First-principles data

Calculations on N2O on MeCp-covered Ru(0001) (MeCp coverage 1.9 nm⁻²) (1.59 nm² cell) with optB88-vdW//rev-vdW-DF2 (remark: the same calculation in rev-vdW-DF2 missed its lab check on clean surfaces) yield an adsorption energy (negative values indicate binding) of -1.40 eV.
Calculations on MoO2Cl2 on InP(100)(2×2) terminated by P dimers carrying one H per dimer (coverage 0.72 per nm², intact) with HSE06-D3//r2SCAN+rVV10 (remark: not checked against measurements) yield an E_ads (negative for stable adsorption) of -1.43 eV.
With HSE06-D3//r2SCAN+rVV10, we obtain for EtOH adsorbed on α-quartz SiO2(0001) with 9.7 F per nm² (coverage 0.70 per nm², intact) (remark: not checked against measurements) an E_ads (negative for stable adsorption) of -0.41 eV.
With optB88-vdW//rev-vdW-DF2, we obtain for Ir(hfac)(CO)2 adsorbed on Ir(111) precovered with 6.2 CH3 per nm² (1.61 nm² cell, hfac: hexafluoroacetylacetonate) (remark: the same calculation in rev-vdW-DF2 missed its lab check on clean surfaces) an adsorption energy (negative values indicate binding) of -1.80 eV and a ΔE_ads relative to the clean surface (positive = weaker adsorption) of 1.04 eV.
Calculations on Al(N(CH3)2)Cl2 adsorbed on Al/Cu-terminated θ-CuAl2(101) with r2SCAN+rVV10//rev-vdW-DF2 (remark: the same calculation in rev-vdW-DF2 missed its lab check) yield an adsorption energy (negative values indicate binding) of -2.41 eV and a reaction energy of formation from solid aluminum and the gases CH4, NH3, HCl and H2 of -2.78 eV.
Calculations on MoI4 adsorbed on the Mo(110) surface precovered with 7.1 × 10^14 CH3/cm² (1.12 nm² cell) with RPBE//rev-vdW-DF2 (remark: the same calculation in rev-vdW-DF2 missed its lab check on clean surfaces; the layer rearranges into a higher form than its reference, and a lower one may exist; an adsorbed state may be short-lived) yield an adsorption energy (negative values indicate binding) of 2.01 eV.
Calculations on Si2H6 adsorbed on amine-functionalized monoclinic HfO2(001) with bridging NH2 and bridging OH at 3.8 and 3.8 per nm², respectively (coverage 0.95 per nm², intact) with rev-vdW-DF2//r2SCAN+rVV10 (remark: not checked against measurements; the surface is metastable, as it has a lower form) yield an E_ads (negative for stable adsorption) of -0.41 eV.
With r2SCAN+rVV10//rev-vdW-DF2, we obtain for MoO2Cl2 adsorbed on Si-terminated Mo3Si(110) precovered with 17.7 Mo per nm² (1.35 nm² cell) (remark: the same calculation in rev-vdW-DF2 missed its lab check on clean surfaces; an adsorbed state may be short-lived; it may split as it lands) an adsorption energy (negative values indicate binding) of -8.11 eV.
With optB88-vdW//rev-vdW-DF2, we obtain for ScI3 adsorbed on Al/Sc-terminated Al3Sc(111) precovered with 5.2 I per nm² (1.16 nm² cell) (remark: the same calculation in rev-vdW-DF2 missed its lab check on clean surfaces; an adsorbed state may be short-lived) an adsorption energy (negative values indicate binding) of -0.84 eV and a ΔE_ads relative to the clean surface (positive = weaker adsorption) of 2.81 eV.
With RPBE//rev-vdW-DF2, we obtain for TiCl3 adsorbed on Al-terminated Al3Ti(110) precovered with 10.7 C per nm² (1.4 nm² cell) (remark: the same calculation in rev-vdW-DF2 missed its lab check on clean surfaces; the surface itself rearranges; a ligand has nearly left the adsorbed molecule; the layer has a lower arrangement that the search missed; may include a further rebuilding of the surface) an adsorption energy (negative values indicate binding) of -3.30 eV.
Calculations on OH adsorbed on GaN(10-10), with one OH on each top Ga and one H on each top N (coverage 1.01 per nm², intact) with ωB97M-V//r2SCAN+rVV10 (remark: not checked against measurements; at best metastable, as a reacted form is lower in r2SCAN+rVV10) yield an E_ads (negative for stable adsorption) of -0.47 eV.
Calculations on SiH2Cl2 adsorbed on Si-terminated tetragonal WSi2(112) precovered with 4.0 N(CH3)2 per nm² (1.24 nm² cell) with rev-vdW-DF2 (remark: this method missed its lab check on clean surfaces) yield an adsorption energy (negative values indicate binding) of -0.32 eV and a ΔE_ads relative to the clean surface (positive = weaker adsorption) of 0.06 eV.
Calculations on H2O adsorbed on Si-terminated PtSi(011) (axes b < a < c) precovered with 15.8 Si per nm² (1.58 nm² cell) with rev-vdW-DF2 (remark: this method missed its lab check on clean surfaces; the surface itself rearranges; the search may have missed a lower arrangement of the layer) yield an adsorption energy (negative values indicate binding) of -0.30 eV and a ΔE_ads relative to the clean surface (positive = weaker adsorption) of 0.24 eV.
Calculations on Al(N(CH3)2)2(EtCp) adsorbed on Al-terminated Ni2Al3(10-11) with RPBE//rev-vdW-DF2 (remark: the same calculation in rev-vdW-DF2 missed its lab check; an adsorbate's ring lies on the surface, and has nearly left its metal) yield an adsorption energy (negative values indicate binding) of -1.21 eV and a formation energy (reference phases: Al(s), CH4(g), NH3(g), H2(g)) of 11.27 eV.
With ωB97M-V//r2SCAN+rVV10, we obtain for hydroxylated monoclinic ZrO2(001) (7.5 bridging OH per nm²) with adsorbed SiH2Cl2 (coverage 0.93 per nm², intact) (remark: not checked against measurements; partly dissociated, with a bond stretched by over 18%) an E_ads (negative for stable adsorption) of -2.06 eV.
Calculations on Cl2 on the clean bixbyite In2O3(111) surface (coverage 0.56 per nm², intact) with RPBE-D3//r2SCAN+rVV10 (remark: not checked against measurements; at best metastable, as a reacted form is lower in r2SCAN+rVV10) yield an E_ads (negative for stable adsorption) of -0.48 eV.
With optB88-vdW//rev-vdW-DF2, we obtain for Zr(CH3)2Cp2 adsorbed on Al-terminated D023-ZrAl3(110) (remark: the same calculation in rev-vdW-DF2 missed its lab check) an adsorption energy (negative values indicate binding) of -0.83 eV and a formation energy with Zr(s), CH4(g) and H2(g) as reference states of 9.87 eV.
Calculations on SiF4 adsorbed on hydroxylated wurtzite ZnO(0001), with 5.6 bridging OH per nm² (coverage 0.92 per nm², intact) with HSE06-D3//r2SCAN+rVV10 (remark: not checked against measurements; the slab has an unscreened polarization field; a bond of the surface opens) yield an E_ads (negative for stable adsorption) of -1.85 eV.
Calculations on EtOH adsorbed on Cu(100), with half a layer of Cl in fourfold hollows (c(2×2)) (coverage 0.99 per nm², intact) with r2SCAN+rVV10 (remark: not checked against measurements) yield an E_ads (negative for stable adsorption) of -0.29 eV.
With r2SCAN+rVV10, we obtain for CH4 adsorbed on zinc-blende ZnS(110), with one H2S for each top Zn, a third of them split into SH and H (coverage 0.82 per nm², intact) (remark: not checked against measurements) an E_ads (negative for stable adsorption) of -0.18 eV.
With optB88-vdW//rev-vdW-DF2, we obtain for Ti(N(CH3)2)4 adsorbed on Si-terminated C54-TiSi2(111) precovered with 13.2 H per nm² (1.82 nm² cell) (remark: the same calculation in rev-vdW-DF2 missed its lab check on clean surfaces; the surface itself rearranges; the layer rearranges into a lower form than its reference; the layer has a lower arrangement that the search missed; the search may have missed a lower arrangement of the layer; may include a further rebuilding of the surface) an adsorption energy (negative values indicate binding) of -1.84 eV.
With rev-vdW-DF2//r2SCAN+rVV10, we obtain for Ge(100)-(2×1) with one SH and one H on each dimer (SH all on the same side of the row) and adsorbed SiH2Cl2 (coverage 0.78 per nm², intact) (remark: not checked against measurements) an E_ads (negative for stable adsorption) of -0.35 eV.
Calculations on CH3 on Si-terminated CoSi2(111) with 1.3 iPr-amd nm⁻² preadsorbed (1.49 nm² cell, iPr-amd: N,N'-diisopropylacetamidinate) with RPBE//rev-vdW-DF2 (remark: the same calculation in rev-vdW-DF2 missed its lab check on clean surfaces) yield an adsorption energy (negative values indicate binding) of -1.65 eV.
With RPBE//rev-vdW-DF2, we obtain for CoH(PF3)4 adsorbed on Co/Si-terminated CoSi(100) precovered with 2.6 PF3 per nm² (1.56 nm² cell) (remark: the same calculation in rev-vdW-DF2 missed its lab check on clean surfaces) an adsorption energy (negative values indicate binding) of 0.51 eV and a ΔE_ads relative to the clean surface (positive = weaker adsorption) of -0.07 eV.
Calculations on RhCl3 adsorbed on the Cl-precovered (5.9 nm⁻²), Al/Rh-terminated RhAl(110) surface (1.01 nm² cell) with r2SCAN+rVV10//rev-vdW-DF2 (remark: the same calculation in rev-vdW-DF2 missed its lab check on clean surfaces; an adsorbed state may be short-lived) yield an adsorption energy (negative values indicate binding) of -3.26 eV.
Calculations on Rh(EtCp)(cod) adsorbed on Rh(211) precovered with 1.1 (EtCp) per nm² (1.78 nm² cell, cod: 1,5-cyclooctadiene) with r2SCAN+rVV10//rev-vdW-DF2 (remark: the same calculation in rev-vdW-DF2 missed its lab check on clean surfaces; an adsorbate's ring lies on the surface, and has nearly left its metal; the slab's lower magnetic state isn't used) yield an adsorption energy (negative values indicate binding) of -3.12 eV.
With optB88-vdW//rev-vdW-DF2, we obtain for CH4 adsorbed on Al-terminated γ-TiAl(110) precovered with 4.4 Al(CH3) per nm² (1.37 nm² cell) (remark: the same calculation in rev-vdW-DF2 missed its lab check on clean surfaces) an adsorption energy (negative values indicate binding) of -0.21 eV and a ΔE_ads relative to the clean surface (positive = weaker adsorption) of -0.07 eV.
With RPBE//rev-vdW-DF2, we obtain for SiCl4 adsorbed on Si-terminated MnP-structured RhSi(011) (b < a < c) precovered with 7.6 Cl nm⁻² (1.58 nm² cell) (remark: the same calculation in rev-vdW-DF2 missed its lab check on clean surfaces) an adsorption energy (negative values indicate binding) of 0.18 eV and a ΔE_ads relative to the clean surface (positive = weaker adsorption) of -0.10 eV.
With optB88-vdW//rev-vdW-DF2, we obtain for SiI3CH3 adsorbed on Si/Ti-terminated Ti5Si3(0001) (remark: the same calculation in rev-vdW-DF2 missed its lab check; the program warned about an electronic state; some starts fell apart, so it may be short-lived) an adsorption energy (negative values indicate binding) of -1.84 eV and a formation energy referenced to gas-phase CH4, SiH4, HI and H2 of -3.85 eV.
Calculations on NO(ads) on clean Pd(111) (coverage 0.95 per nm², intact) with rev-vdW-DF2 (remark: the same calculation in r2SCAN+rVV10 missed its lab check) yield an E_ads (negative for stable adsorption) of -2.45 eV.
Calculations on aniline adsorbed on GaAs(110), with one OH on each top Ga and one H on each top As (coverage 0.74 per nm², intact) with rev-vdW-DF2//r2SCAN+rVV10 (remark: not checked against measurements; the clean slab may have lower forms; a bond of the surface opens) yield an E_ads (negative for stable adsorption) of -0.72 eV.
With rev-vdW-DF2//r2SCAN+rVV10, we obtain for HBr on AlN(0001) carrying F at a 3:4 ratio to the top Al atoms (coverage 1.00 per nm², intact) (remark: not checked against measurements; the slab has an unscreened polarization field; at best metastable, as a reacted form is lower in r2SCAN+rVV10; a bond of the surface opens) an E_ads (negative for stable adsorption) of -0.91 eV.